Computed values

adsorbed Cu monomer at a type-B step (triangular microfacet) on Zr(0001)
functional: transition-state theory on PBEsol
remark: the same calculation in r2SCAN+rVV10 missed its lab check on barriers; the prefactor is assumed, and may be tenfold off
per-path rate constant for interlayer exchange down the step at 25 °C: 1e+08 s⁻¹
per-path rate constant for interlayer exchange down the step at 100 °C: 7.3e+08 s⁻¹
per-path rate constant for interlayer exchange down the step at 250 °C: 6.9e+09 s⁻¹
per-path rate constant for interlayer exchange down the step at 400 °C: 2.4e+10 s⁻¹

a single Au adatom at an A step (with a square microfacet) of Pt(111)
functional: transition-state theory on RPBE with PBEsol's prefactor
remark: the same calculation in r2SCAN+rVV10 missed its lab check on barriers; the prefactor is assumed, and may be tenfold off
per-path rate constant for interlayer exchange down the step at 25 °C: 22 s⁻¹
per-path rate constant for interlayer exchange down the step at 100 °C: 3200 s⁻¹
per-path rate constant for interlayer exchange down the step at 250 °C: 950000 s⁻¹
per-path rate constant for interlayer exchange down the step at 400 °C: 2.2e+07 s⁻¹

adsorbed Ni monomer at a type-B step (triangular microfacet) on Au(111)
functional: transition-state theory on PBEsol with r2SCAN+rVV10's prefactor
remark: the same calculation in r2SCAN+rVV10 missed its lab check on barriers; the adatom is metastable, as it's lower once it enters or rearranges the surface; the prefactor is assumed, and may be tenfold off
per-path rate constant for interlayer exchange down the step at 25 °C: 2.9e+08 s⁻¹
per-path rate constant for interlayer exchange down the step at 100 °C: 1.6e+09 s⁻¹
per-path rate constant for interlayer exchange down the step at 250 °C: 1.2e+10 s⁻¹
per-path rate constant for interlayer exchange down the step at 400 °C: 3.5e+10 s⁻¹

adsorbed Mo monomer at a type-B step (triangular microfacet) on Ag(111)
functional: transition-state theory on RPBE with r2SCAN+rVV10's prefactor
remark: the same calculation in r2SCAN+rVV10 missed its lab check on barriers; the adatom is metastable, as it's lower once it enters or rearranges the surface; the prefactor is assumed, and may be tenfold off; only a scale, as the barrier is under 3 kT
per-path rate constant for interlayer exchange down the step at 25 °C: 7.9e+10 s⁻¹
per-path rate constant for interlayer exchange down the step at 100 °C: 1.3e+11 s⁻¹
per-path rate constant for interlayer exchange down the step at 250 °C: 2.5e+11 s⁻¹
per-path rate constant for interlayer exchange down the step at 400 °C: 3.5e+11 s⁻¹